First-principles data

We ran DFT (PBEsol) on N substituting for S (site 4 of 4) in In3GaS4Te2 in Cm (1 in 12) and found that its density of states within about 0.4 eV of the Fermi energy is 0.124 states/eV per atom.